crystal & space group & case & theory & remark & substitution energy E$_{sub}$ [eV] \\
\hline
Mn3Fe3Ni & R3m & Cu substituting for Fe (next to 6 Fe, 5 Mn and 3 Ni), 1 in 12 & PET-OMat-S (machine-learned potential) & - & 0.64 \\
BiS$_{2}$ & #12 & lead incorporated on the bismuth sublattice (site 1 of 2), on 1 of 12 sublattice sites & LDA & doubtful: it includes the strain energy of another functional's geometry & 0.33 \\
Zr2Ti2GeSi & P4mm & Ga substituting for Si, 1 in 4 & SOGGA & - & 1.15 \\
InAsS & #11 & phosphorus incorporated on the arsenic sublattice, on 1 of 8 sublattice sites & LDA & doubtful: it includes the strain energy of another functional's geometry & 0.16 \\
SrHfO$_{3}$ & #63 & barium incorporated on the strontium sublattice (8-fold site), on 1 of 8 sublattice sites & rVV10 & doubtful: it includes the strain energy of another functional's geometry & 0.06 \\
Ag$_{3}$PS$_{4}$ & #31 & chromium incorporated on the phosphorus sublattice, on 1 of 4 sublattice sites & r2SCAN+rVV10 & - & -0.09 \\
TaW$_{6}$Mo & #123 & zirconium incorporated on the tantalum sublattice, on 1 of 4 sublattice sites & PBEsol & - & 0.51 \\
W2MoN3 & P-6m2 & B substituting for N (next to 6 W), 1 in 12 & AM05 & doubtful: it includes the strain energy of another functional's geometry & -0.96 \\
NiAs-type SnCu & - & aluminum incorporated on the tin sublattice, on 1 of 16 sublattice sites & AM05 & doubtful: it includes the strain energy of another functional's geometry & 0.15 \\
Ca4N2ClI & R-3m & As substituting for N, 1 in 8 & r2SCAN & - & 0.49 \\
ZrRhSn & #190 & silver incorporated on the rhodium sublattice (9-fold site), on 1 of 12 sublattice sites & PBEsol & - & 2.18 \\
AgZn$_{7}$Ga$_{4}$ & #164 & magnesium incorporated on the silver sublattice, on 1 of 4 sublattice sites & optB88-vdW & doubtful: it includes the strain energy of another functional's geometry & -0.30 \\
In$_{2}$Ga$_{4}$P$_{5}$Sb & #8 & lead incorporated on the gallium sublattice (site 4 of 4), on 1 of 12 sublattice sites & PET-OMat-S+D3(BJ) (machine-learned potential) & - & 1.67 \\
BaO$_{6}$Cl$_{2}$ & #43 & nitrogen incorporated on the oxygen sublattice (site 2 of 3), on 1 of 24 sublattice sites & PBEsol & - & 4.38 \\
Ti$_{2}$In$_{5}$ & #127 & hafnium incorporated on the titanium sublattice, on 1 of 8 sublattice sites & LDA & doubtful: it includes the strain energy of another functional's geometry & 0.03 \\
Ge$_{2}$N$_{2}$O & #8 & tantalum incorporated on the germanium sublattice, on 1 of 12 sublattice sites & LAK & doubtful: it includes the strain energy of another functional's geometry & -1.21 \\
L12-ordered Fe$_{3}$Pt & - & arsenic incorporated on the iron sublattice, on 1 of 24 sublattice sites & PBEsol & - & -0.27 \\
Zr$_{5}$Ge$_{3}$ & #193 & tantalum incorporated on the zirconium sublattice (15-fold site), on 1 of 20 sublattice sites & PBEsol & - & 1.30 \\
Pb$_{6}$S$_{5}$Te & #10 & selenium incorporated on the tellurium sublattice, on 1 of 4 sublattice sites & r2SCAN & - & -0.56 \\
Li$_{2}$CaHfF$_{8}$ & #82 & chlorine incorporated on the fluorine sublattice (next to 1 Hf and 1 Li), on 1 of 32 sublattice sites & PBEsol & - & 3.06 \\
monoclinic Ba$_{2}$BiSbO$_{6}$ & - & zinc incorporated on the bismuth sublattice, on 1 of 4 sublattice sites & GAM & doubtful: it includes the strain energy of another functional's geometry & 1.08 \\
Au$_{2}$In & #36 & germanium incorporated on the indium sublattice, on 1 of 12 sublattice sites & PBEsol & - & 0.60 \\
CaAgZnSi$_{2}$ & #119 & cadmium incorporated on the silver sublattice, on 1 of 5 sublattice sites & r2SCAN & - & 0.39 \\
Zr$_{2}$PdAl$_{3}$ & #166 & vanadium incorporated on the zirconium sublattice, on 1 of 8 sublattice sites & PET-OMat-S (machine-learned potential) & - & 1.18 \\